According to DFT (PBE), a neutral Al interstitial in AgAl3 (P4/mmm) (under -1% of biaxial strain in the (001) plane, 32-atom cell) has an electronic density of states near the Fermi level (within about 0.4 eV) of 0.308 states/eV per atom.

According to r2SCAN meta-GGA, Si replacing P (SiP) (next to 6 Nb) in orthorhombic Ta2Nb2AsP3 (Pmm2, orthorhombic) (16.7% Si) (remark: doubtful) has an electronic density of states near the Fermi level (within about 0.4 eV) of 0.303 states/eV per atom.

According to DFT-LDA, monoclinic Pd7Se2 (P21/c, monoclinic) has an electronic density of states near the Fermi level (within about 0.4 eV) of 0.572 states/eV per atom.

According to DFT (PBEsol), rhombohedral LiCd (R-3m, rhombohedral) has an electronic density of states near the Fermi level (within about 0.4 eV) of 0.354 states/eV per atom.

At the DFT (PBEsol) level, TiCoAgAl (P4mm) (under -3.6% of biaxial strain in the (001) plane) shows an electronic density of states near the Fermi level (within about 0.4 eV) of 0.770 states/eV per atom.

At the r2SCAN+D3(BJ) level, Nb3CN2 (P-6m2) shows an electronic density of states near the Fermi level (within about 0.4 eV) of 0.372 states/eV per atom.

According to r2SCAN meta-GGA, a neutral Sr monovacancy (VSr) (8-fold site) in orthorhombic Sr3Ir2O7 (Ccce, orthorhombic) (48-atom cell) (remark: doubtful) has an electronic density of states near the Fermi level (within about 0.4 eV) of 0.572 states/eV per atom.

According to DFT (PBEsol), tetragonal Fe2PtNi9 (P4/mmm, tetragonal) has an electronic density of states near the Fermi level (within about 0.4 eV) of 1.073 states/eV per atom, a spin polarization P close to the Fermi level of -50.63 % and a max. atomic spin moment ms of 2.805 μB.

At the DFT (PBEsol) level, rhombohedral Ti3HfCN3 (R3m, rhombohedral) (under +4.5% of biaxial strain in the (0001) plane) shows an electronic density of states near the Fermi level (within about 0.4 eV) of 0.371 states/eV per atom.

According to DFT (PBEsol), neutral interstitial C (C_{i}) in orthorhombic CoAgCu2 (Pmm2, orthorhombic) (32-atom cell) has an electronic density of states near the Fermi level (within about 0.4 eV) of 0.761 states/eV per atom, a spin polarization P close to the Fermi level of -50.54 %, a net spin magnetization integrated over the cell of 9.706 μB and a max. atomic spin moment ms of 1.572 μB.

At the SCAN level, Al replacing Mg (AlMg) in hexagonal MgYTl (P-62m, hexagonal) (11.1% Al) (remark: doubtful) shows an electronic density of states near the Fermi level (within about 0.4 eV) of 0.328 states/eV per atom.

At the PBE+U level, WTi3O8 (Cmmm) (remark: doubtful) shows an electronic density of states near the Fermi level (within about 0.4 eV) of 0.340 states/eV per atom and a spin polarization P close to the Fermi level of 51.60 %.

At the DFT-LDA level, hexagonal RuPt (P-6m2, hexagonal) shows an electronic density of states near the Fermi level (within about 0.4 eV) of 1.411 states/eV per atom.

At the DFT (PBE) level, Co replacing Fe (CoFe) in cubic TiFe (Pm-3m, cubic) (12.5% Co) shows an electronic density of states near the Fermi level (within about 0.4 eV) of 0.474 states/eV per atom, a spin polarization P close to the Fermi level of 20.44 %, a net spin magnetization integrated over the cell of 0.775 μB and a max. atomic spin moment ms of 0.657 μB.

According to vdW-DF-cx, monoclinic Sr3CdFe2O6 (C2/m, monoclinic) has an electronic density of states near the Fermi level (within about 0.4 eV) of 0.370 states/eV per atom, a spin polarization P close to the Fermi level of -58.25 % and a max. atomic spin moment ms of 2.719 μB.

According to DFT (PBE), a neutral Nb monovacancy (VNb) (6-fold site) in monoclinic Zr2Nb3SiCN3 (Cm, monoclinic) (30-atom cell) has an electronic density of states near the Fermi level (within about 0.4 eV) of 0.377 states/eV per atom.

According to DFT (PBE), hexagonal TaNb2P3 (P-6m2, hexagonal) has an electronic density of states near the Fermi level (within about 0.4 eV) of 0.271 states/eV per atom.

At the DFT (PBEsol) level, orthorhombic Nb5Si3 (pentaniobium trisilicide) (Fmmm, orthorhombic) shows an electronic density of states near the Fermi level (within about 0.4 eV) of 0.415 states/eV per atom.

At the DFT (PBEsol) level, a neutral Nb antisite on the Ta site (NbTa) in tetragonal ordered Ta0.5Nb0.5C (P4/mmm, tetragonal) (32-atom cell) shows an electronic density of states near the Fermi level (within about 0.4 eV) of 0.339 states/eV per atom.

At the DFT (PBEsol) level, Pt replacing Ni (PtNi) in monoclinic PdNiGeSi (P21, monoclinic) (1 in 8) shows an electronic density of states near the Fermi level (within about 0.4 eV) of 0.333 states/eV per atom.

According to DFT (PBEsol), a neutral C interstitial in beta-tin Si (I41/amd) (32-atom cell) has an electronic density of states near the Fermi level (within about 0.4 eV) of 0.366 states/eV per atom.

At the DFT (PBE) level, an atomically thin sheet of TaNbW2S8 shows an electronic density of states near the Fermi level (within about 0.4 eV) of 0.422 states/eV per atom.

According to DFT-LDA, a neutral In antisite on the As site (InAs) in tetragonal In2BP2As (I-4m2, tetragonal) (30-atom cell) (remark: doubtful) has an electronic density of states near the Fermi level (within about 0.4 eV) of 0.231 states/eV per atom.

According to DFT (PBEsol), B replacing C (BC) (next to 1 Nb, 4 Ta and 1 Ti) in orthorhombic TiTa2NbC4 (Cmmm, orthorhombic) (6.25% B) has an electronic density of states near the Fermi level (within about 0.4 eV) of 0.315 states/eV per atom.

According to DFT (PBE), tetragonal europium titanate has an electronic density of states near the Fermi level (within about 0.4 eV) of 0.809 states/eV per atom, a spin polarization P close to the Fermi level of 69.77 % and a max. atomic spin moment ms of 6.570 μB.

At the DFT (PBE) level, a neutral Rb monovacancy (VRb) in monoclinic RbLi2CaSe4 (Cm, monoclinic) (32-atom cell) (remark: doubtful) shows an electronic density of states near the Fermi level (within about 0.4 eV) of 0.286 states/eV per atom.

At the AM05 level, Mn replacing Ge (MnGe) (next to 1 Ge and 3 Sn) in trigonal ordered Ge0.75Sn0.25 (P3m1, trigonal) (1 in 27) shows an electronic density of states near the Fermi level (within about 0.4 eV) of 0.149 states/eV per atom, a spin polarization P close to the Fermi level of 5.16 %, a net spin magnetization integrated over the cell of 3.376 μB and a max. atomic spin moment ms of 3.314 μB.

At the DFT-LDA level, P replacing Se (PSe) (site 1 of 3) in trigonal HfPtSSe3 (P3m1, trigonal) (1 in 12) shows an electronic density of states near the Fermi level (within about 0.4 eV) of 0.220 states/eV per atom.

At the DFT (PBE) level, monoclinic HfTiGe2Si2 (C2, monoclinic) shows an electronic density of states near the Fermi level (within about 0.4 eV) of 0.352 states/eV per atom.

According to r2SCAN meta-GGA, In replacing Ge (InGe) (site 6 of 6) in monoclinic ordered Sn0.4Ge0.6 (Cm, monoclinic) (1 in 18) has an electronic density of states near the Fermi level (within about 0.4 eV) of 0.120 states/eV per atom.

At the rVV10 level, a neutral Te vacancy in PbSnSe2Te (R3m) (35-atom cell) shows an electronic density of states near the Fermi level (within about 0.4 eV) of 0.535 states/eV per atom.

According to r2SCAN meta-GGA, Hf substituting for Ta in Ta2Nb3N5 (P-6m2) (1 in 8) (remark: doubtful) has an electronic density of states near the Fermi level (within about 0.4 eV) of 0.138 states/eV per atom.